We ran DFT (LDA) on In2Cu (No. 140) (at 20 GPa) and found that its density of states within about 0.2 eV of the Fermi energy is 0.311 states/eV per atom.